r2SCAN+rVV10 predicts that LaTiF7 (Pmmn) has a shear modulus of 28 GPa and a Young's modulus of 69 GPa.
r2SCAN meta-GGA predicts that ThRh<sub>2</sub>Si<sub>2</sub> (I4/mmm) has a shear modulus of 97 GPa and a Young's modulus of 246 GPa.
r2SCAN meta-GGA gives LiPF6 (R-3) a shear modulus of 22 GPa and a Young's modulus of 52 GPa.
DFT (PBE) gives LaAu<sub>2</sub> (Imma) a shear modulus of 14 GPa and a Young's modulus of 39 GPa.
r2SCAN meta-GGA predicts that LaRe2Si2C (P4/mmm) (no spin) has a shear modulus of 116 GPa and a Young's modulus of 291 GPa.
r2SCAN meta-GGA predicts that VPtSi (Pnma) has a shear modulus of 101.7 GPa and a Young's modulus of 257 GPa.
r2SCAN meta-GGA predicts that MoNiSi (Imma) has a shear modulus of 148 GPa and a Young's modulus of 375 GPa.
r2SCAN meta-GGA predicts that TaCuSi (Pnma) (without spin polarization) has a shear modulus of 108 GPa and a Young's modulus of 276 GPa.
r2SCAN meta-GGA gives MoCrB4 (P-6m2) a shear modulus of 238 GPa and a Young's modulus of 558 GPa.
r2SCAN+rVV10 gives cubic CdO2 (Pa-3) a shear modulus of 39 GPa and a Young's modulus of 107 GPa.
r2SCAN meta-GGA gives RbICl2 (Pa-3) a shear modulus of 2 GPa and a Young's modulus of 6 GPa.
r2SCAN meta-GGA predicts that CsNbO3 (P4mm) has a shear modulus of 32 GPa and a Young's modulus of 84 GPa.